## Ca2ScRuO6 (Fm-3m)
DFT-PBEsol results
remark: not the ground state
net moment: 0.2 μB/atom

## TiVS4 (P2/m)
r2SCAN+D3(BJ) results
net moment: 0.2 μB/atom

## Sc5Co4Ni (P4/mmm), +2.4% uniaxial strain along [100]
vdW-DF-cx results
net moment: 0.1 μB/atom

## GdCuO2 (P63/mmc), at 4.5 GPa
BLYP+U results
net moment: 1.8 μB/atom

## L12 MnNi3, uniaxially strained by -1% along [110]
TPSS results
net moment: 1.3 μB/atom
lab value: unstrained MnNi3 (Pm-3m): saturation moment per atom = 1.015 μB (ordered, annealed 3 weeks at 470 C, extrapolated to infinite field and 0 K, specific magnetization)

## triclinic Cl5CoFSn (P1), under 0.5 GPa pressure
r2SCAN+rVV10 results
net moment: 0.4 μB/atom

## Fe3O4 (Fd-3m)
PBEsol+SOC results
remark: doubtful: the run may have ended in a false, metastable or unconverged electronic or spin state
net moment: 0.9 μB/atom
lab value: saturation moment per atom = 0.6 μB (spinel)

## orthorhombic Al4CoCuTa4 (Amm2)
DFT (LDA) results
net moment: 0.0 μB/atom

## rhombohedral F6SrV (R-3m)
PBEsol+SOC results
net moment: 0.1 μB/atom

## monoclinic CrGaO8V2 (C2/m)
PBEsol+U results
net moment: 0.2 μB/atom

## DyTi2Co2 (I4/mmm)
DFT-PBEsol results
net moment: 1.0 μB/atom

## AgCuNi2O4 (P-6m2)
SCAN+rVV10 results
net moment: 0.2 μB/atom